First-principles data

Compound, Space group, System, Functional, Oxygen adsorption energy calculated with the RPBE functional [eV], E_ads of CO (RPBE) [eV], E_ads(O) − E_ads(CO) (RPBE) [eV]
In4AuCuRh6Mn4(001) slab, No. 4, slab: large, RPBE, 0.34, -0.64, 0.99